DFT results

Formula & Symmetry & Functional & Excess of the smallest direct bandgap over the fundamental bandgap at the DD-r2SCANH level [eV] \\
\hline
TlSbF6 & R-3 & DD-r2SCANH with spin-orbit coupling & 0.21 \\
Y2Zn4ThO4S5 & P-4m2 & DD-r2SCANH with spin-orbit coupling & 0.00 \\
MgHgSn2P4 & I-4 & DD-r2SCANH with spin-orbit coupling & 0.00 \\
GaAlSb2 & Pmn21 & DD-r2SCANH with spin-orbit coupling & 0.18 \\
KCuSe & P63/mmc & DD-r2SCANH with spin-orbit coupling & 0.00 \\
IrInSi3P4 & P1 & DD-r2SCANH with spin-orbit coupling & 0.19 \\
Zn2SbN3 & C2/m & DD-r2SCANH with spin-orbit coupling & 0.31 \\
Mg5TeSe3S & P21 & DD-r2SCANH with spin-orbit coupling & 0.00 \\
CuScS2 & P-3m1 & DD-r2SCANH with spin-orbit coupling & 0.32 \\
KY2InSe4 & P2/m & DD-r2SCANH with spin-orbit coupling & 0.32 \\
ThTe2 & P-3m1 & DD-r2SCANH with spin-orbit coupling & 0.22 \\
LuHO & F-43m & DD-r2SCANH with spin-orbit coupling & 0.55 \\
Ba4Al6O12(O2) & Fmm2 & DD-r2SCANH with spin-orbit coupling & 0.04 \\
Cs2MgP2S6 & P21/c & DD-r2SCANH with spin-orbit coupling & 0.18 \\
CuP2 & P21/c & DD-r2SCANH with spin-orbit coupling & 0.03 \\
Al12O17 & Cmcm & DD-r2SCANH & 0.13 \\